DFT results

formula; space group; case; functional; remark; result
Ta2FeB2; P4/mbm; -; DFT (r2SCAN); -; "rms displacement along one axis at 0 K (Ta) 0.025 Å; rms displacement along one axis at 0 K (Fe) 0.037 Å; rms displacement along one axis at 0 K (B) 0.054 Å"
Sr₂InTaO₆; Fm3̄m; -; DFT (r2SCAN); -; formation energy -2.94 eV per atom
Ag₃Bi₃TiS₈; R3̄m; holes; r2SCAN + SOC; The undoped crystal's own electrons and holes change the coefficient by 10 μV/K or more up to 10¹⁸ per cm³ at 600 K and up to 10¹⁹ at 900 K, and the second set's often at heavier doping and lower temperature too. Those values hang on the gap, and on giving electrons and holes the same relaxation time. r2SCAN usually makes a gap too narrow. HSE06 gives these bands a gap of 0.89 eV; "Seebeck coefficient at 300 K (doping 1e+18 per cm³) 437 μV/K; Seebeck coefficient at 300 K (doping 1e+19 per cm³) 246 μV/K; Seebeck coefficient at 300 K (doping 1e+20 per cm³) 104 μV/K; Seebeck coefficient at 300 K (doping 1e+21 per cm³) 25 μV/K"
BaLa₂ZnS₅; I4/mcm; -; DFT (r2SCAN); -; "highest phonon frequency 388 cm-1; highest longitudinal phonon frequency at gamma 388 cm-1; mean phonon frequency 165 cm-1; Debye temperature of the mean phonon frequency 316 K; widest phonon gap 53 cm-1; zero point energy 30.6 meV/atom"